First-principles data

| compound | symmetry | system | theory | remark | defect formation energy [eV] |
|---|---|---|---|---|---|
| TaNb12Sb3 | Pmmm | neutral Nb vacancy (site 1 of 5), 32-atom cell, from the pure elements | r2SCAN meta-GGA | - | 3.6 |
| InAl₄As₃Sb₂ | Cm | neutral As-on-Al antisite (next to 2 As and 2 Sb), 30-atom cell, chemical potentials of the pure elements | HSE06 hybrid DFT | doubtful: it includes the strain energy of another functional's geometry | 2.2 |
| YSc2Ga3N6 | C2/m | neutral Ga vacancy (site 1 of 2), 36-atom cell, from the pure elements | HSE06 hybrid DFT | doubtful: it includes the strain energy of another functional's geometry | 6.9 |
| HfZrAu2Ge4 | P4mm | neutral Au-on-Hf antisite, 32-atom cell, from the pure elements | r2SCAN meta-GGA | - | 3.2 |
| PtAu₁₅ | P6̄m2 | neutral Au vacancy defect (site 4 of 5), 32-site supercell, μ_Au at the Au-rich limit | HSE06 hybrid DFT | doubtful: it includes the strain energy of another functional's geometry | 0.5 |
| TaNb₅As₂P₄ | P1 | neutral As-on-Nb antisite (site 3 of 5), 48-atom cell, chemical potentials of the pure elements | DFT (PBEsol) | - | 4.0 |
| PbCdSeTe | P1 | neutral Te-on-Cd antisite (site 2 of 3), 36-atom cell, chemical potentials of the pure elements | HSE06 hybrid DFT | doubtful: it includes the strain energy of another functional's geometry | 1.9 |
| MnCo₄In | F4̄3m | neutral Mn vacancy defect, 24-atom cell, chemical potentials of the pure elements | r2SCAN+rVV10 | - | 2.3 |
| YNiGa | Pnma | neutral Y vacancy defect, 24-atom cell, chemical potentials of the pure elements | MACE-MPA-0 (machine-learned potential) | - | 3.1 |
| Hf₃Zr₂CN₄ | R3m | neutral Hf vacancy defect (site 2 of 3), 30-atom cell, chemical potentials of the pure elements | optB88-vdW | doubtful: it includes the strain energy of another functional's geometry | 4.9 |
| Ti₃AlB₄ | Pmmm | neutral B vacancy defect (8-fold site), 32-atom cell, chemical potentials of the pure elements | r2SCAN meta-GGA | - | 3.0 |
| Zr₅In₃ | P6₃/mcm | neutral In-on-Zr antisite (8-fold site), 32-site supercell, μ_Zr at the Zr-rich limit | r2SCAN meta-GGA | - | 1.5 |
| NaTaN₂ | I4̄2d | neutral interstitial Ta, 32-atom cell, chemical potentials of the pure elements | r2SCAN meta-GGA | - | 4.1 |
| GaAl6P6As | R3m | neutral As-on-P antisite (site 6 of 6), 42-atom cell, from the pure elements | PET-OMat-S (machine-learned potential) | - | 0.3 |
| Pt₇Ag | Fm3̄m | neutral Ag vacancy defect, 32-site supercell, μ_Pt at the Pt-rich limit | r2SCAN+SOC | - | 0.4 |
| LaPd₂O₄ | I4₁/a | neutral La-on-Pd antisite, 28-atom cell, chemical potentials of the pure elements | vdW-DF-C09 | doubtful: it includes the strain energy of another functional's geometry | -6.1 |